At the r2SCAN+rVV10 level, K2ZrSnTe4 [P2/c] shows a shear modulus of 19 GPa and a Young's modulus of 48 GPa.

According to PET-MAD corrected by r2SCAN, by classical dynamics, Cu13Se2S5 [P21] (element: Cu, temperature: 600, vacancies: 0) has a log tracer diffusion coefficient of Cu (or its upper limit) at 600 K in the perfect crystal of -5.08 log₁₀ of cm²/s and an activation energy of Cu's diffusion in the perfect crystal, in dynamics under a potential corrected by DFT of 0.20 eV.

According to r2SCAN, W2NiPt3 intermetallic [P2_1/m] (pH: 0) has a potential at which OH adsorbs in r2SCAN of 0.18 V and an electrosorption valency of OH in r2SCAN of -1.3.

According to r2SCAN, calcite-type LuBO3 has a shear modulus of 71 GPa and a Young's modulus of 184 GPa.

According to r2SCAN, yttrium indium sulfide (Y3InS6) [Ia-3] has a computed band gap of 1.3 eV.

At the r2SCAN+rVV10 level, RhGeTe [P2_1/c] shows a formation energy of -0.5 eV per atom.

According to r2SCAN+rVV10, titanium indium carbide (Ti4In2C3) [P6_3/mmc] has a magnetic moment of 0.0 μB per atom.

According to r2SCAN, a neutral vacant aluminum site in cobalt aluminum boride (Co2AlB2) [Cmmm] has a change of the net moment by a vacancy of 0.13 μB.

At the HSE06 level, Mg9Sb2PN3 [P4/mmm] shows a computed least direct gap of 1.77 eV.

At the r2SCAN level, WNiSi [Pnma] shows a magnetic moment of 0.0 μB per atom.

According to r2SCAN+rVV10, the ordered CdTe0.75S0.25(001) surface [I-42m] has a surface energy of 0.5 J/m².

According to r2SCAN, FeIr3 [Pm-3m] has a formation energy of -0.1 eV per atom.

At the HSE06, with the vacuum from r2SCAN+rVV10 level, the Tl2BaSiS4(100) surface [P2_1/c] shows an ionisation energy by HSE06 at the most stable face of 5.44 eV.

According to band alignment (HSE06, as a correction to r2SCAN+rVV10), the GeWO4(100) surface [C2/m] (against: TiO2) has a barrier for electrons from rutile TiO2 by HSE06 at the most stable face of 1.47 eV, a barrier for holes from rutile TiO2 by HSE06 of -3.78 eV and a limiting barrier from rutile TiO2 by HSE06 of -3.78 eV.

According to r2SCAN, bismuth zirconium oxide (Bi2Zr6O15) [Pc] has a magnetic moment of 0.0 μB per atom.

According to r2SCAN+rVV10, a neutral vacant selenium site in RhAsSe [P2_1] (Se-rich) has a formation energy of 3.7 eV.

At the r2SCAN level, Y6Ni23 intermetallic [Fm-3m] shows a largest atomic moment of 0.58 μB, a magnetisation of 0.19 T, a size of the spin polarisation at Fermi level of 49 % and a lead of parallel spins over the best other order of 12 meV per magnetic atom.

According to r2SCAN+rVV10, GdAs31Te16Se32 [Cm] has a density of 5.56 g/cm³, an energy above competing phases of 10 meV/atom and a cohesive energy of 2.97 eV/atom.

At the rev-vdW-DF2 level, Rb2Y2S3 [R-3m] shows a magnetic moment of 0.0 μB per atom.

At the PBEsol level, the (001) surface plane of Ni4Ga3Sn2 intermetallic [I4/mmm] (no spin) shows a work function of 4.6 eV.

At the r2SCAN level, mercury iridium oxide (Hg2Ir2O7) [Fd-3m] shows a volume of 12 Å³ per atom.

At the r2SCAN level, ordered Hg0.5Zn0.5SiAs2 [I-4] shows a binding energy of a hydrogen-like donor of 3.9 meV, an orbital radius of a hydrogen-like donor of 115.5 Å and a static permittivity that screens a point charge of 15.8.

According to HSE06, Tl2GeO3 [C2/c] (carriers: electrons) has an electron mass in HSE06, in the lightest direction of 0.39 mₑ, an electron mass in HSE06, in the heaviest direction of 1.66 mₑ, an assured density-of-states mass of the electrons in HSE06 of 0.90 mₑ, a complexity factor of the electrons in HSE06 of 1.7, an assured complexity factor of the electrons in HSE06 of 1.7 and a least vertical distance from the electrons' band to the next, near its edge, in HSE06 of 0.03 eV.

According to HSE06, Sr3Zr2O5S2 [Cmc2_1] has a computed least direct gap of 3.67 eV and a computed band gap with spin-orbit coupling of 3.62 eV.